First-principles data

clean α-Al₂O₃(0001) surface, surface Al atom (bonded to 3 O, and to F of the adsorbate; 0.4 Å above the adsorbate-free surface's top heavy atom) beside intact adsorbed BF3, adsorbed at a surface density of 0.73 × 10¹⁴ per cm² by r2SCAN+rVV10 (remark: partly dissociated, with a bond stretched by over 18%) -> shortest Al–O bond 1.69 Å, longest Al–O bond 1.83 Å, Al–F bond length to the adsorbate 1.76 Å